First-principles data

## In5Ti2 in P4/mbm, tetragonal
r2SCAN meta-GGA results
electron group velocity at the Fermi surface: 3.38 10⁵ m/s

## Cu3LaSbS2 in Ama2, orthorhombic
r2SCAN meta-GGA results
electron group velocity at the Fermi surface: 5.95 10⁵ m/s

## Cd3Sc in P63/mmc, hexagonal
r2SCAN meta-GGA results
electron group velocity at the Fermi surface: 5.51 10⁵ m/s

## Tc4RuB2 in C2/c
r2SCAN meta-GGA results
electron group velocity at the Fermi surface: 2.37 10⁵ m/s

## Au7K4Ge2 in R-3m, rhombohedral
r2SCAN meta-GGA results
electron group velocity at the Fermi surface: 5.27 10⁵ m/s

## Sr3Au2Te2 in R-3m
r2SCAN meta-GGA results
electron group velocity at the Fermi surface: 6.63 10⁵ m/s

## AlNi6Nb in P63/mmc, hexagonal
r2SCAN meta-GGA results
electron group velocity at the Fermi surface: 4.31 10⁵ m/s

## Ga2MgSc2 in P4/mbm, tetragonal
r2SCAN meta-GGA results
electron group velocity at the Fermi surface: 3.75 10⁵ m/s

## Rh5Zr3 in Cmcm, orthorhombic
r2SCAN meta-GGA results
electron group velocity at the Fermi surface: 3.63 10⁵ m/s